According to HSE06, HfV3O6 (#148) (-1.6% (0001) biaxial strain) has a calculated direct gap Eg,dir of 2.446 eV, a strain energy of 5.754 meV per atom and an average in-plane stress (σxx + σyy)/2 (tensile > 0) of -4.733 GPa.
At the HSE06+D3(BJ) level, C12H16CdN2S8 (#12) (-1.6% (010) biaxial strain) shows a calculated direct gap Eg,dir of 2.357 eV.
According to DSH, Fr2NiF6 (#225) (-0.75% (001) biaxial strain) has a calculated direct gap Eg,dir of 8.202 eV.
According to HSE06, Ca2CdAsSb (#36) has a calculated direct gap Eg,dir of 1.340 eV.
At the HSE06+D3(BJ) level, YTaS4 (#10) shows a calculated direct gap Eg,dir of 0.698 eV, a directionally averaged hole effective mass (harmonic mean) of 0.463 m_e, a Voigt–Reuss–Hill shear modulus of 32.15 GPa, a VRH Young's modulus of 77.73 GPa and a Poisson's ratio from the Hill-averaged bulk and shear moduli of 0.209.
At the HSE06 level, Ta2SnO6 (#15) (under 10 GPa pressure) shows a calculated direct gap Eg,dir of 2.919 eV and a directionally averaged hole effective mass (harmonic mean) of 1.030 m_e.
At the TASK level, YInPbCl6 (#149) shows a calculated direct gap Eg,dir of 5.428 eV.
According to HSE06+D3(BJ), C9H5N (#2) has a calculated direct gap Eg,dir of 3.993 eV and a directionally averaged hole effective mass (harmonic mean) of 3.355 m_e.
According to HSE06, Y2Zr2O7 (#227) (uniaxially strained by +3.6% along [001]) has a calculated direct gap Eg,dir of 4.435 eV, a strain energy of 13.77 meV per atom and a σ (uniaxial, tension positive) of 9.694 GPa.
At the LDA level, Ba2Al2O5 (#71) shows a calculated direct gap Eg,dir of 2.348 eV.
At the LDA level, Be2F3I (#8) shows a calculated direct gap Eg,dir of 5.041 eV.
At the GW (G0W0 from PBEsol) level, AgCN (#160) (-1% (11-20) biaxial strain) shows a calculated direct gap Eg,dir of 5.904 eV.